Q: What does r2SCAN meta-GGA give for AlNi₃Pt₄ in I4/mmm?
A: The color coordinate L* is 83, the redness (a*) is 3, the color parameter b* is 0.00 and the chroma C* is 3.

Task: estimate the r2SCAN meta-GGA result for ZnZr₄ in I4/m.
Answer: color coordinate L* 83, redness (a*) -2, color parameter b* 3 and chroma C* 4

Q: What does r2SCAN meta-GGA give for Ir₃Nb₄Ru in Pmmm?
A: The color coordinate L* is 81, the redness (a*) is -2, the color parameter b* is -3 and the chroma C* is 4.

Task: estimate the r2SCAN meta-GGA result for As₂Ca₆NO in P4/mmm.
Answer: color coordinate L* 48, redness (a*) -6, color parameter b* -15 and chroma C* 16

Q: What does r2SCAN meta-GGA give for Ca2Pt3Al in R-3m?
A: The color coordinate L* is 84, the redness (a*) is -1, the color parameter b* is 12 and the chroma C* is 12.

Q: What does r2SCAN meta-GGA give for GePt₃Sr in Cmcm?
A: The color coordinate L* is 78, the redness (a*) is 1, the color parameter b* is 0.00 and the chroma C* is 1.

Task: estimate the r2SCAN meta-GGA result for AgAlMgY in F4̄3m.
Answer: color coordinate L* 73, redness (a*) 6, color parameter b* -4 and chroma C* 7

Task: estimate the r2SCAN meta-GGA result for Mo₅PtV₆ in Immm.
Answer: color coordinate L* 82, redness (a*) 2, color parameter b* 2 and chroma C* 3

Q: What does r2SCAN meta-GGA give for BiPt₂Sc₂ in P4/mbm?
A: The color coordinate L* is 82, the redness (a*) is 1, the color parameter b* is 7 and the chroma C* is 7.

Task: estimate the r2SCAN meta-GGA result for Sr4Zn3Si5 in P-6m2.
Answer: color coordinate L* 70, redness (a*) 3, color parameter b* 3 and chroma C* 4

Q: What does r2SCAN meta-GGA give for Sc in Fm3̄m?
A: The color coordinate L* is 71, the redness (a*) is 3, the color parameter b* is 2 and the chroma C* is 3.

Task: estimate the r2SCAN+rVV10 result for EuP₂Sn₂ in R3̄m.
Answer: color coordinate L* 72, redness (a*) 0.00, color parameter b* -5 and chroma C* 5

Task: estimate the r2SCAN meta-GGA result for MnP-type AsRh.
Answer: color coordinate L* 77, redness (a*) 0.00, color parameter b* 3 and chroma C* 3

Q: What does r2SCAN meta-GGA give for CoTi₂Zr in Pnma?
A: The color coordinate L* is 81, the redness (a*) is -1, the color parameter b* is 2 and the chroma C* is 2.

Q: What does r2SCAN meta-GGA give for Ga₃Zn₃Zr₂ in Pmmm?
A: The color coordinate L* is 77, the redness (a*) is -3, the color parameter b* is -4 and the chroma C* is 4.

Q: What does r2SCAN meta-GGA give for Ba2MgAg4Ga3 in P-4m2?
A: The color coordinate L* is 84, the redness (a*) is -3, the color parameter b* is 7 and the chroma C* is 7.

Task: estimate the r2SCAN meta-GGA result for W2RuB2 in Pnnm.
Answer: color coordinate L* 82, redness (a*) 0.00, color parameter b* 5 and chroma C* 5

Q: What does r2SCAN meta-GGA give for Au₂Ba₃Pd₇ in R3̄m?
A: The color coordinate L* is 77, the redness (a*) is 2, the color parameter b* is 1 and the chroma C* is 2.

Task: estimate the r2SCAN meta-GGA result for CeIr₃ in R3̄m.
Answer: color coordinate L* 84, redness (a*) 1, color parameter b* 4 and chroma C* 4

Q: What does r2SCAN+rVV10 give for As₂SeZr in P4mm?
A: The color coordinate L* is 73, the redness (a*) is 6, the color parameter b* is 1 and the chroma C* is 6.

Task: estimate the r2SCAN meta-GGA result for In₄LaPt in Cmcm.
Answer: color coordinate L* 82, redness (a*) 1, color parameter b* 3 and chroma C* 3

Task: estimate the r2SCAN meta-GGA result for Mg₃Ru₂Y₄ in P2/m.
Answer: color coordinate L* 78, redness (a*) 3, color parameter b* 2 and chroma C* 4

Task: estimate the r2SCAN meta-GGA result for Ca2AuZn4Si3 in P-4m2.
Answer: color coordinate L* 73, redness (a*) -1, color parameter b* -7 and chroma C* 7

Task: estimate the r2SCAN meta-GGA result for Sc3IrPd2Sn3 in P-62m.
Answer: color coordinate L* 78, redness (a*) -4, color parameter b* 10 and chroma C* 11

Task: estimate the r2SCAN meta-GGA result for AlHf₃N₂ in P6₃/mmc.
Answer: color coordinate L* 83, redness (a*) -2, color parameter b* 9 and chroma C* 9

Q: What does r2SCAN meta-GGA give for Ag₅MgSc₆ in Immm?
A: The color coordinate L* is 70, the redness (a*) is 2, the color parameter b* is 0.00 and the chroma C* is 2.

Q: What does r2SCAN meta-GGA give for Y4TeS3 in P63/mmc?
A: The color coordinate L* is 83, the redness (a*) is -1, the color parameter b* is 36 and the chroma C* is 36.

Task: estimate the r2SCAN meta-GGA result for Rh₃Sc₂Zn in P3̄m1.
Answer: color coordinate L* 76, redness (a*) 1, color parameter b* 9 and chroma C* 9

Q: What does r2SCAN meta-GGA give for Ag₂Ca₂Ge in C2/m?
A: The color coordinate L* is 76, the redness (a*) is -1, the color parameter b* is 0.00 and the chroma C* is 1.

Task: estimate the r2SCAN meta-GGA result for O₂Ta in Pbca.
Answer: color coordinate L* 67, redness (a*) 1, color parameter b* 14 and chroma C* 14

Q: What does r2SCAN meta-GGA give for As₃BaCu₄ in P4/mmm?
A: The color coordinate L* is 67, the redness (a*) is 14, the color parameter b* is 23 and the chroma C* is 27.

Q: What does r2SCAN+rVV10 give for Au₂BiSr in Fm3̄m?
A: The color coordinate L* is 80, the redness (a*) is 11, the color parameter b* is 3 and the chroma C* is 11.